Q: What does HSE06 give for RbCdVBr6 (C2)?
A: The calculated minimum direct band gap is 2.79 eV.

Q: What does HSE06 give for RhCs4O5 (I4, #79)?
A: The calculated minimum direct band gap is 2.16 eV.

Q: What does HSE06 give for CdNH2I (Pmma, #51)?
A: The calculated minimum direct band gap is 3.62 eV, the calculated E_g^SOC is 3.31 eV and the calculated minimum vertical band gap in the presence of SOC is 3.45 eV.

Task: estimate the HSE06 result for cerium fluorocarbonate (P-62c, #190).
Answer: calculated minimum direct band gap 4.63 eV

Q: What does HSE06 give for C22H36N2O8S2 (P-1, #2)?
A: The calculated minimum direct band gap is 3.97 eV and the calculated E_g^SOC is 3.97 eV.

Task: estimate the HSE06 result for AcLa2Na3Se6 (C2/m, #12).
Answer: calculated minimum direct band gap 3.12 eV, calculated E_g^SOC 2.80 eV and calculated minimum vertical band gap in the presence of SOC 3.08 eV

Task: estimate the HSE06 result for RaTe3 (P-421m, #113).
Answer: calculated minimum direct band gap 1.60 eV, calculated E_g^SOC 1.39 eV and calculated minimum vertical band gap in the presence of SOC 1.41 eV

Task: estimate the HSE06 result for InMnMgO4 (P4122, #91).
Answer: calculated minimum direct band gap 2.65 eV

Q: What does HSE06 give for CoY4Se3 (P2/c, #13)?
A: The calculated minimum direct band gap is 0.64 eV.

Task: estimate the HSE06 result for Ag3Rb2Cl5 (C2/m, #12).
Answer: calculated minimum direct band gap 3.55 eV and calculated E_g^SOC 3.33 eV

Task: estimate the HSE06 result for C26H26F2O2Ti (C2, #5).
Answer: calculated minimum direct band gap 3.83 eV and calculated E_g^SOC 3.75 eV

Task: estimate the r2SCAN+U+rVV10 result for Tl2CaMnBr6 (R-3).
Answer: calculated minimum direct band gap 4.04 eV and calculated E_g^SOC 3.65 eV

Q: What does HSE06 give for potassium persulfate (P-1, #2)?
A: The calculated minimum direct band gap is 6.37 eV and the calculated E_g^SOC is 6.33 eV.

Task: estimate the r2SCAN+rVV10 result for HoCa3Sb3 (Cc, #9) (remark: 4f levels left out).
Answer: calculated minimum direct band gap 0.99 eV, calculated E_g^SOC 0.58 eV and calculated minimum vertical band gap in the presence of SOC 0.79 eV

Q: What does HSE06 give for Tl2HgF8 (C2/m)?
A: The calculated minimum direct band gap is 2.72 eV, the calculated E_g^SOC is 2.57 eV and the calculated minimum vertical band gap in the presence of SOC is 2.62 eV.

Q: What does r2SCAN give for PaNaF6 (Fm-3m, #225)?
A: The calculated minimum direct band gap is 5.09 eV and the calculated E_g^SOC is 4.73 eV.